Simulation summary

* FeCo (Cmmm): r2SCAN net magnetic moment μ 2.35 μ_B/atom [measured: FeCo (CsCl type (B2), Pm-3m): saturation moment per atom = 2.35 μB (atomically ordered)]
* Ba3Sc2NpO9 (P-3m1, No. 164): r2SCAN+U net magnetic moment μ 0.07 μ_B/atom